DFT results

According to r2SCAN, In₆Sr₅ (P6̄m2, no. 187) has a L* of 80, an a* value of -2, a CIELAB b* of 6 and a C* value in CIELAB color space of 6. According to r2SCAN, AuCu₄Pd₅ (P4/mmm, no. 123) has a real permittivity ε′ at 633 nm of -8.2 and an imaginary permittivity ε″ at 633 nm of 19. At the r²SCAN+rVV10 level, the 119Sn Mössbauer spectrum of MnSnSe3 (P21/m) shows a tin isomer shift referenced to SnO₂ or CaSnO₃ of 2.09 mm/s, a Sn quadrupole splitting of 0.33 mm/s, a principal EFG component V_zz at the Sn site of -3.58 ×10²¹ V/m² and an EFG asymmetry parameter η at the Sn site of 0.89. At the r2SCAN level, Ag₃MgSc₂ (P3̄m1, no. 164) shows a mean Bader effective charge Q_B of Sc of 1.55 e, a mean Bader effective charge Q_B of Mg of 1.53 e and a mean Bader effective charge Q_B of Ag of -1.54 e.